Computed values

the reaction Hf(N(CH3)2)* → Hf(CH3NCH2)* + H* on Hf/N-terminated HfN(100)
functional: optB88-vdW//rev-vdW-DF2
remark: this method puts whole depositions too far uphill; the program warned about an electronic state
reaction energy with each species adsorbed separately: -0.21 eV

CHOH* → HCO* + H* on the Sc/Si-terminated ScSi(010) surface (lattice constants c < a < b)
functional: optB88-vdW//rev-vdW-DF2
remark: not checked against measurements; the program warned about an electronic state
reaction energy with each species adsorbed separately: -1.44 eV

Rh(CH2CHCH2)2(CH2CHCH)* → Rh(CH2CHCH2)2* + CH2CHCH* on Si-terminated RhSi(011) (MnP-type, b < a < c)
functional: RPBE//rev-vdW-DF2
remark: this method puts whole depositions too far uphill
reaction energy with each species adsorbed separately: -1.00 eV

the reaction CH3CH2CH2* → CH3CH2CH* + H* on Al-terminated Al3Ta(110)
functional: optB88-vdW//rev-vdW-DF2
remark: not checked against measurements
reaction energy with each species adsorbed separately: 0.57 eV

clean (110) surface of tungsten, reaction triazole → C2H3N3* (with its ring open; triazole = 1,2,4-triazole), slab cell with a surface area of 1.13 nm²
functional: rev-vdW-DF2//r2SCAN+rVV10
remark: not checked against measurements
ΔE, separated reactants → adsorbed products, annealed surface: -4.56 eV

bare Mo(110), reaction pyrrole → C4H4N* + H* (by C-H scission), 1.12 nm² cell
functional: RPBE//r2SCAN+rVV10
remark: not checked against measurements
energy of the adsorbed products relative to the separated reactants: -1.00 eV

a-TiO2 with a surface OH coverage of 4.1 per nm², reaction O-H* + HfCl4 → O-HfCl3* + HCl at a full inhibitor layer of 3-hexyne (bound by hexyne + H* → C6H11*; 2.7 per nm²), slab cell with a surface area of 1.46 nm²
functional: HSE06-D3(BJ)//r2SCAN+rVV10
remark: not checked against measurements; one patch of a glass that a learned potential made
energy of the adsorbed products relative to the separated reactants: -1.23 eV

the reaction OH* → H* + O* on Ir(111) precovered with 9.7 O per nm², 1.03 nm² cell
functional: rev-vdW-DF2
remark: not checked against measurements; the layer rearranges into a higher form than its reference, and a lower one may exist; the search may have missed a lower arrangement of the layer
reaction energy with each species adsorbed separately: 0.85 eV

amorphous SiOCN with 11% H (modelled as Si40O40N18C10H14), reaction Si-O + NH3 → Si-NH2 + H-O of one molecule with one Si-O bond, at one 1.68 Å bond picked for a low transition state, with the attacked Si bonded to 2 O, 1 N and 1 C, and the leaving O to 2 Si at an angle of 153° to the bond
functional: rev-vdW-DF2 on r2SCAN+rVV10 geometries
remark: the same calculation in r2SCAN+rVV10 missed its lab check on reaction energies; the glass is a bond-switching model
ΔrE relative to the infinitely separated molecule and glass, negative if exoergic: -0.02 eV

amorphous HfO2 with 6.7 OH per nm², reaction O-[C4H12NSi]* + Hf(NEtMe)4 → O-Hf(NEtMe)3* + [C4H12NSi]NEtMe (Hf(NEtMe)4 = tetrakis(ethylmethylamido)hafnium) at a full inhibitor layer of bis(dimethylamino)dimethylsilane (bound by SiMe2(NMe2)2 + H* → SiC4H12N* + C2H7N; 1.7 per nm²), 1.19 nm² cell
functional: optB88-vdW//r2SCAN+rVV10
remark: not checked against measurements; one patch of a glass that a learned potential made; other bonds change too
energy of the adsorbed products relative to the separated reactants: -0.15 eV
E(separated products) − E(separated reactants): -0.68 eV

CHC(CH)O(ads) → CHC(C)O(ads) + H(ads) on the Ru(10-15) surface
functional: r2SCAN+rVV10//rev-vdW-DF2
remark: not checked against measurements
reaction energy with each species adsorbed separately: -0.38 eV

*NCHO + *O → *NCO + *OH on Cu(111)
functional: optB88-vdW//rev-vdW-DF2
remark: not checked against measurements
reaction energy with each species adsorbed separately: -1.00 eV

a-Al2O3 with a surface OH coverage of 7.2 per nm², reaction [C4H12NSi]* + Mo(CO)6 → [C4H12NSi]Mo(CO)5* + CO at a full inhibitor layer of bis(dimethylamino)dimethylsilane (bound by SiMe2(NMe2)2 + H* → SiC4H12N* + C2H7N; 1.8 per nm²), slab cell with a surface area of 1.11 nm²
functional: rev-vdW-DF2//r2SCAN+rVV10
remark: not checked against measurements; one patch of a glass that a learned potential made; the slab has a lower form
energy of the adsorbed products relative to the separated reactants: 0.50 eV
E(separated products) − E(separated reactants): 0.67 eV

SiO2 (amorphous), reaction Si-O + HBr → Si-Br + H-O of one molecule with one Si-O bond, local geometry of one site selected for a low transition state: Si–O 1.64 Å, Si–O–Si 128°, 4 O nearest neighbours at the attacked Si, 2 Si at the leaving O
functional: r2SCAN+rVV10
remark: this method missed its lab check on reaction energies; a learned potential made the glass
ΔrE relative to the infinitely separated molecule and glass, negative if exoergic: 0.02 eV

reaction C2* → 2 C* on Si-terminated ZrSi2(021) (axes c < a < b)
functional: RPBE//rev-vdW-DF2
remark: not checked against measurements
reaction energy with each species adsorbed separately: -0.56 eV

the reaction cyclo[CCCH2CHCHCCHCH]* → cyclo[CCCH2CHCCCHCH]* + H* on Al/Ir-terminated IrAl(110)
functional: rev-vdW-DF2
remark: not checked against measurements
reaction energy with each species adsorbed separately: -0.27 eV